{"compound": "polar orthorhombic ZrO2 (space group 29) with cation-site Zn at 3.12% and compensating O vacancies on 1.56% of the O sublattice", "system": "no applied stress, one quasirandom Zr31ZnO63 supercell, single-domain homogeneous reversal by way of the T phase (P4_2/nmc)", "method": "LDA", "remark": "not checked against measurements", "energy barrier to polarisation reversal, ΔE_b [meV per formula unit]": 25.1, "energy difference between the reversed and initial states at fixed dopant positions [meV per formula unit]": 7.1, "P_s along c (ΔP/2) [μC/cm²]": 51.5}
{"compound": "polar orthorhombic HfO2 (space group 29) with cation-site Al at 6.25% and compensating O vacancies on 1.56% of the O sublattice", "system": "(001) layer under equibiaxial strain of +1%, one Hf30Al2O63 special quasi-random cell, domain-wall-free polarization reversal through the tetragonal phase", "method": "LDA", "remark": "not checked against measurements; the tetragonal structure is no minimum here, so the path may pass by others", "energy barrier to polarisation reversal, ΔE_b [meV per formula unit]": 54.8, "energy difference between the reversed and initial states at fixed dopant positions [meV per formula unit]": 35.5, "P_s along c (ΔP/2) [μC/cm²]": 45.2}
{"compound": "Pca2₁ Hf0.5Zr0.5O2 with 6.25% Ti on the cation sites", "system": "(001) film with ε_xx = ε_yy = -3% in the film plane, one Hf15Zr15Ti2O64 SQS supercell, homogeneous reversal via space group Pbcm, O atoms traversing the cation planes", "method": "r²SCAN", "remark": "not checked against measurements", "energy barrier to polarisation reversal, ΔE_b [meV per formula unit]": 106.3, "energy difference between the reversed and initial states at fixed dopant positions [meV per formula unit]": 0.6, "P_s along c (ΔP/2) [μC/cm²]": 65.2}
{"compound": "polar orthorhombic Hf0.5Zr0.5O2 (space group 29) with cation-site Co at 3.12% and compensating O vacancies on 1.56% of the O sublattice", "system": "zero stress, single Zr16Hf15CoO63 SQS, lowest-energy unconstrained switching path found, 32 f.u. reversed", "method": "r2SCAN+rVV10", "remark": "not checked against measurements", "energy barrier to polarisation reversal, ΔE_b [meV per formula unit]": 44.7}
{"compound": "polar orthorhombic HfO2 (space group 29) with cation-site Ca at 3.12% and compensating O vacancies on 1.56% of the O sublattice", "system": "(111) film, 0% biaxial strain, Hf31CaO63 SQS cell, homogeneous polarization switching with polar and spacer layers interchanged", "method": "r²SCAN", "remark": "not checked against measurements; another path to the same state is lower", "energy barrier to polarisation reversal, ΔE_b [meV per formula unit]": 69.2}
{"compound": "Pca2₁ HfO2 with 6.25% Ti on the cation sites", "system": "(111) film with ε_xx = ε_yy = +2% in the film plane, one Hf30Ti2O64 SQS supercell, homogeneous reversal via space group Pbcm, O atoms traversing the cation planes", "method": "GGA-PBEsol", "remark": "not checked against measurements", "energy barrier to polarisation reversal, ΔE_b [meV per formula unit]": 173.6, "energy difference between the reversed and initial states at fixed dopant positions [meV per formula unit]": 3.7, "P_s along c (ΔP/2) [μC/cm²]": 73.2}
{"compound": "noncentrosymmetric orthorhombic Pca2₁ polymorph of ZrO2", "system": "biaxial strain +3% in the (001) film plane, domain-wall-free switching along the path that swaps polar and spacer layers", "method": "RPA@r2SCAN on r2SCAN+rVV10 geometries", "remark": "not checked against measurements; the path passes a structure below both polar states", "energy barrier to polarisation reversal, ΔE_b [meV per formula unit]": 8.3}
{"compound": "wurtzite AlN with B on 8.33% of the cation sites", "system": "(0001) film at +2% biaxial strain, one quasi-random Al44B4N48 cell, lowest unconstrained path found for polarization reversal in 48 formula units", "method": "r2SCAN+rVV10", "remark": "not checked against measurements", "energy barrier to polarisation reversal, ΔE_b [meV per formula unit]": 78.4}
{"compound": "polar orthorhombic (Pca21) HfO2 with Zr on 75% of the cation sites, with the dopants filling adjacent cation planes in turn, normal to the polar phase's a axis", "system": "stress-free, Zr24Hf8O64 cell, lowest unconstrained path found for polarization reversal in 32 formula units", "method": "LDA", "remark": "not checked against measurements", "energy barrier to polarisation reversal, ΔE_b [meV per formula unit]": 46.1}
{"compound": "wurtzite Al0.67Sc0.33N doped with Mg on 12.5% of cation sites and charge-compensated by vacancies on 4.17% of the N sites", "system": "zero stress, one Al26Sc16Mg6N46 SQS supercell, coherent switching path through the planar layered-hexagonal structure", "method": "r2SCAN+rVV10", "remark": "not checked against measurements; probably an upper bound", "energy barrier to polarisation reversal, ΔE_b [meV per formula unit]": 23.2}
{"compound": "wurtzite ZnO with Li on 16.7% of the cation sites and B on 16.7% of the cation sites", "system": "stress-free, one quasi-random Zn32Li8B8O48 cell, uniform polarization reversal through the layered hexagonal structure", "method": "LDA", "remark": "not checked against measurements", "energy barrier to polarisation reversal, ΔE_b [meV per formula unit]": 154.9, "energy difference between the reversed and initial states at fixed dopant positions [meV per formula unit]": 17.2, "P_s along c (ΔP/2) [μC/cm²]": 91.4}
{"compound": "polar orthorhombic HfO2 (space group 29) with cation-site Nd at 6.25% and compensating O vacancies on 1.56% of the O sublattice", "system": "zero stress, single Hf30Nd2O63 SQS, lowest-energy unconstrained switching path found, 32 f.u. reversed", "method": "LDA", "remark": "not checked against measurements", "energy barrier to polarisation reversal, ΔE_b [meV per formula unit]": 45.3}
{"compound": "wurtzite GaN with Sc on 16.7% of the cation sites, with the dopants filling adjacent basal planes in turn", "system": "stress-free, Ga40Sc8N48 cell, lowest unconstrained path found for polarization reversal in 48 formula units", "method": "HSE06 on r2SCAN+rVV10 geometries", "remark": "not checked against measurements", "energy barrier to polarisation reversal, ΔE_b [meV per formula unit]": 89.2}
{"compound": "polar orthorhombic (Pca21) ZrO2 with Gd on 6.25% of the cation sites and compensating vacancies on 1.56% of the O sites", "system": "(111) film at 0% biaxial strain, one quasi-random Zr30Gd2O63 cell, lowest unconstrained path found for polarization reversal in 32 formula units", "method": "LDA", "remark": "not checked against measurements", "energy barrier to polarisation reversal, ΔE_b [meV per formula unit]": 14.4}
{"compound": "In-doped wurtzite AlN with In on 16.7% of cation sites", "system": "(0001) layer under equibiaxial strain of -1%, one Al40In8N48 special quasi-random cell, domain-wall-free polarity inversion through the h-BN-like layered structure", "method": "r2SCAN+rVV10", "remark": "not checked against measurements", "energy barrier to polarisation reversal, ΔE_b [meV per formula unit]": 585.4, "energy difference between the reversed and initial states at fixed dopant positions [meV per formula unit]": 0.4, "P_s along c (ΔP/2) [μC/cm²]": 135.1}
{"compound": "polar orthorhombic (Pca21) Hf0.5Zr0.5O2 with Sc on 6.25% of the cation sites and compensating vacancies on 1.56% of the O sites", "system": "(111) film at -2% biaxial strain, one quasi-random Hf15Zr15Sc2O63 cell, uniform polarization reversal through the tetragonal structure", "method": "GGA-PBEsol", "remark": "not checked against measurements", "energy barrier to polarisation reversal, ΔE_b [meV per formula unit]": 34.3, "energy difference between the reversed and initial states at fixed dopant positions [meV per formula unit]": 3.8, "P_s along c (ΔP/2) [μC/cm²]": 53.8}